{"formula": "Ca7MgSi4", "sg": "P-43m", "xc": "DFT (r2SCAN)", "remark": "doubtful", "hole effective mass (harmonic mean over directions) [m0]": 0.801}
{"formula": "NaBC", "sg": "P63/mmc", "case": "-1.5% (0001) biaxial strain", "xc": "DFT (LDA)", "cell volume per atom [Å3/atom]": 9}
{"formula": "Au2Al", "sg": "I4/mcm", "xc": "hybrid DFT (HSE06)", "remark": "doubtful", "average DOS within approximately ±0.2 eV of the Fermi level [states/eV per atom]": 0.175}
{"formula": "Ti6Al3CN2", "sg": "Cm", "xc": "DFT (r2SCAN)", "enthalpy of formation [eV per atom]": -1.1}
{"formula": "SnInPSe", "sg": "P3m1", "xc": "DFT (LDA)", "remark": "doubtful: it includes the strain energy of another functional's geometry", "enthalpy of formation [eV per atom]": -0.2}
{"formula": "Cs2YbCl4", "sg": "I4/mmm", "case": "-0.75% biaxial strain in the (001) plane", "xc": "DFT (LDA)", "cell volume per atom [Å3/atom]": 32}
{"formula": "Zr2VC3", "sg": "I4/mmm", "case": "lattice fixed to that of Zr2TiC3", "xc": "hybrid DFT (HSE06)", "average DOS within approximately ±0.2 eV of the Fermi level [states/eV per atom]": 0.301}
{"formula": "In2Sc3N5", "sg": "C2/m", "xc": "r²SCAN+D3(BJ)", "cell volume per atom [Å3/atom]": 12}
{"formula": "ZnCo3N", "sg": "Pm-3m", "xc": "hybrid DFT (HSE06)", "net magnetic moment μ [μB/atom]": 0.8}
{"formula": "MgTi2Pd3", "sg": "P4/mmm", "xc": "DFT (r2SCAN)", "cell volume per atom [Å3/atom]": 16}
{"formula": "CdMg4O5", "sg": "I-4m2", "xc": "DFT (r2SCAN)", "polycrystalline shear modulus in the Voigt-Reuss-Hill approximation [GPa]": 39.57, "Hill-averaged Young's modulus [GPa]": 107.1, "elastic stiffness coefficient c11 [GPa]": 197.9, "elastic stiffness coefficient c12 [GPa]": 55.29, "elastic stiffness coefficient c13 [GPa]": 110.2}
{"formula": "Sn2Si3", "sg": "Imm2", "case": "at 3 GPa", "xc": "DFT-PBEsol", "calculated band gap Eg [eV]": 0.0}
{"formula": "HfTiSe4", "sg": "P21", "xc": "SevenNet-0+D3(BJ) (machine-learned potential)", "S-wave velocity of the polycrystalline material [km/s]": 1.796, "Debye temperature from elastic constants [K]": 217.2}
{"formula": "CdSiP2 chalcopyrite", "case": "under 2 GPa pressure", "xc": "hybrid DFT (HSE06)", "calculated minimum direct band gap [eV]": 1.978, "measured": "CdSiP2 (I-42d) at ambient pressure: smallest direct gap = 2.65 eV (298 K)"}
{"formula": "Ba2Y2Ag2S4TeSe", "sg": "Amm2", "xc": "r²SCAN+D3(BJ)-ATM", "remark": "doubtful: it includes the strain energy of another functional's geometry", "enthalpy of formation [eV per atom]": -1.8}
{"formula": "BaGa2PbO6", "sg": "R-3", "xc": "hybrid DFT (HSE06)", "calculated band gap Eg [eV]": 3.8}
{"formula": "Hf4Fe", "sg": "I4/m", "case": "under 6 GPa pressure", "xc": "DFT (r2SCAN)", "net magnetic moment μ [μB/atom]": 0.1}
{"formula": "TiO2(B)", "xc": "HSE06+BSE", "electron–hole binding energy of the lowest direct excitonic state [eV]": 0.555, "first bright exciton energy EX [eV]": 3.977, "RI at 589 nm (incl. excitons)": 2.486, "measured": "TiO2 (phase not stated): refractive index = 2.72 (powder, at 589 nm, pigment); TiO2 (rutile, P42/mnm): exciton binding energy = 6 meV"}
{"formula": "LaNi4Ag", "sg": "F-43m", "xc": "OFR2", "enthalpy of formation [eV per atom]": -0.2}
{"formula": "Mg2Cd2Zn2Te5S", "sg": "C2", "xc": "r²SCAN+D4", "effective mass of electrons [m0]": 0.15}
{"formula": "SnGe3C8", "sg": "P3m1", "xc": "DFT (LDA)", "calculated band gap Eg [eV]": 0.0}
{"formula": "TiSnO4", "sg": "I-4m2", "case": "+1.5% (001) biaxial strain", "xc": "hybrid DFT (HSE06)", "calculated minimum direct band gap [eV]": 4.207}
{"formula": "PbSiAs2", "sg": "I-42d", "xc": "hybrid DFT (HSE06)", "enthalpy of formation [eV per atom]": 0.0}
{"formula": "BaGeS2", "sg": "Pm", "xc": "DFT-PBEsol", "enthalpy of formation [eV per atom]": -1.3}
{"formula": "CsK2ScP2O8", "sg": "P-3m1", "case": "+2.4% uniaxial strain along [11-20], other dimensions held", "xc": "hybrid DFT (HSE06)", "calculated band gap Eg [eV]": 6.0}
{"formula": "Hf4VS6Se4", "sg": "P3m1", "xc": "r²SCAN+D3(BJ)", "calculated band gap Eg [eV]": 0.0}
{"formula": "In4P2NSb", "sg": "P3m1", "xc": "DFT (r2SCAN)", "remark": "without LO-TO splitting", "highest optical phonon frequency at Γ [cm⁻¹]": 518}
{"formula": "ZnHgSSe", "sg": "Cc", "xc": "DFT (r2SCAN)", "enthalpy of formation [eV per atom]": -0.6}
{"formula": "SiGe3Cl8", "sg": "Pm", "xc": "HSE06+D3", "calculated band gap Eg [eV]": 2.5}
{"formula": "Ti2SiGe", "sg": "Cmmm", "xc": "OFR2", "average DOS within approximately ±0.2 eV of the Fermi level [states/eV per atom]": 0.589}
{"formula": "BiTe2", "sg": "P-1", "xc": "rVV10", "cell volume per atom [Å3/atom]": 36}
{"formula": "K2CuIrH6", "sg": "P-3m1", "xc": "LDA+SOC", "enthalpy of formation [eV per atom]": -0.4}